## non-crystalline InGaZnO4 formed by cooling at 270 kelvin per picosecond, Zn atom (neighbours O at 1.93, 2.00 and 2.04 Å; H at 1.69 Å; nearest metal Zn at 2.83 Å; 1.64 Å from the defect) at an O vacancy holding one H (charge +1; as H on metal; the missing O was bonded to 1 In, 1 Ga and 2 Zn; nearest metals Zn at 1.6 Å, In at 2.2 Å, Zn at 2.6 Å, Ga at 3.1 Å and In at 3.4 Å)
HSE06 ΔSCF on r2SCAN geometries results
remark: not checked against measurements; a learned potential made the glass; includes a lasting rearrangement of the glass; without the cell's charged background, about 0.2 eV higher per unit of positive charge
core-level Zn 2p binding-energy shift (relative to its element's mean in the defect-free film): 0.08 eV

## amorphous SiO2 with 4.1 OH per nm², reaction O-H* + RuO4 → O-RuO3(OH)* at a full inhibitor layer of butanoic acid (bound by nPrCOOH + OH* → C4H7O2* + H2O; 3.4 per nm²), 1.45 nm² cell
HSE06-D3(BJ)//r2SCAN+rVV10 results
remark: not checked against measurements; an unconfirmed saddle; one patch of a glass that a learned potential made; the slab has a lower form
transition-state energy (relative to the separated reactants): 1.70 eV
activation barrier (from the adsorbed state): 2.24 eV
shift of the transition-state energy by the inhibitor (inhibited less uninhibited surface, each at its best site): 0.89 eV